Simulation summary

According to a calculation of the electrons' pair interaction (RPA screening on LDA's bands), CuZnS2 in P-4m2 has a dimensionless screened Coulomb repulsion μ of 0.32.